the reaction Rh(acac)(cod)* → Rh(acac)* + cod* on Rh(211) (acac: acetylacetonate, cod: 1,5-cyclooctadiene) was studied in harmonic transition-state theory on r2SCAN+rVV10//rev-vdW-DF2 (remark: the same calculation in rev-vdW-DF2 missed its lab check on barriers; the barrier may be too low, as DFT didn't follow the whole path; the barrier may be far too high, as the path may not begin at the reactant's lowest pose; DFT didn't follow the whole path; the slab's lower magnetic state isn't used), where its log10 of the forward rate coefficient in s⁻¹ at 200 °C equals 6.5, its log10 of the forward rate coefficient in s⁻¹ at 300 °C equals 7.8, its log10 of the forward rate coefficient in s⁻¹ at 400 °C equals 8.6 and its log10 of the reverse rate coefficient in s⁻¹ per surface site at 300 °C, for unit coverages of the reacting species equals 2.5.

Within harmonic transition-state theory on optB88-vdW//rev-vdW-DF2, the reaction Ru(EtCp)2* → Ru(cyclo[C(CH2CH3)CCHCHCH])(EtCp)* + H* on Ru(10-15) precovered with 11.8 H per nm² (1.69 nm² cell) (remark: the same calculation in rev-vdW-DF2 missed its lab check on clean surfaces' barriers; an adsorbate's ring lies on the surface, and has nearly left its metal; an adsorbed state may be short-lived; may be too fast, as any rise to the separated fragments isn't counted) is found to have a log10 of the forward rate coefficient in s⁻¹ at 200 °C of 3.3, a log10 of the forward rate coefficient in s⁻¹ at 300 °C of 5.1 and a log10 of the forward rate coefficient in s⁻¹ at 400 °C of 6.4.

Within harmonic transition-state theory on r2SCAN+rVV10//rev-vdW-DF2, the reaction Mo(PhMe)2* → Mo(cyclo[C(CH2)CHCHCHCHCH])(PhMe)* + H* on Mo(110) precovered with 9.1 NH per nm² (1.75 nm² cell) (remark: the same calculation in rev-vdW-DF2 missed its lab check on clean surfaces' barriers; the layer has a lower arrangement that the search missed; the barrier may be too high, as the path starts above the reactants' lowest state; the layer rearranges into a higher form than its reference, and a lower one may exist; may be too fast, as any rise to the separated fragments isn't counted) is found to have a log10 of the forward rate coefficient in s⁻¹ at 200 °C of 5.5, a log10 of the forward rate coefficient in s⁻¹ at 300 °C of 6.9 and a log10 of the forward rate coefficient in s⁻¹ at 400 °C of 7.9.

Within harmonic transition-state theory on RPBE//rev-vdW-DF2, cyclo[CH(O)CHCHCHCHCH]* → cyclo[CCHCHCH(O)CHCH]* + H* on Ir(100) is found to have a log10 of the forward rate coefficient in s⁻¹ at 200 °C of 6.6, a log10 of the forward rate coefficient in s⁻¹ at 300 °C of 7.6, a log10 of the forward rate coefficient in s⁻¹ at 400 °C of 8.3 and a log10 of the reverse rate coefficient in s⁻¹ per surface site at 300 °C, for unit coverages of the reacting species of 7.3.